wurtzite AlN (P63mc), Zn on Al's site next to a vacancy of N, charge -1, spin 1/2, about Cs symmetry, nucleus: N with 4 Al at 1.88 to 1.90 Å, 3.72 Å from the atom with the most spin, mean of 2 alike by PBEsol on HSE06 geometries → isotropic ¹⁴N hfcc 11.7 MHz, axial part b of the ¹⁴N hyperfine interaction (A∥ = a_iso + 2b) 1.28 MHz, ¹⁴N nuclear quadrupole coupling constant -0.21 MHz, spin-up minus spin-down electron count in the atom's Voronoi cell 0.030 electrons